Calculated properties

Compound & System & Theory & Result \\
\hline
Rh(cyclo-CCHCHCHCH)* → Rh* + cyclo-CCHCHCHCH* on Rh(111) & - & rev-vdW-DF2 & transition-state Rh–C bond length for the bond being broken 3.44 Å; magnitude of the imaginary frequency at the transition state in the rigid-slab approximation 21 cm⁻¹; net adsorbate charge at the transition state from Bader analysis -0.32 e; zero-point energy contribution to the forward activation barrier -0.03 eV \\
low quartz (silicon dioxide) & nearest-neighbor $\mathrm{Vac_{Si}}$–$\mathrm{H_{i}}$ pair, charge -2, spin 1/2, about C1 symmetry, nucleus: O with 1 H at 1.40 Å and 1 Si at 1.55 Å, 2.77 Å from the atom with the most spin & r2SCAN on HSE06 geometries & ¹⁷O quadrupole coupling constant -2.62 MHz; Voronoi spin population of the atom 0.025 electrons \\